DFT results

a 2-atom Al cluster on β-Si3N4(10-10) with 4.5 NH2 and 4.5 NH per nm², lowest form found, unreacted with the surface | HSE06+D3(BJ)//r2SCAN+rVV10 (remark: the same calculation in r2SCAN+rVV10 missed its lab check; may include a change of the surface itself) | binding energy per atom against isolated adatoms (positive if bound): 0.52 eV | energy to detach one atom as an isolated adatom: 1.04 eV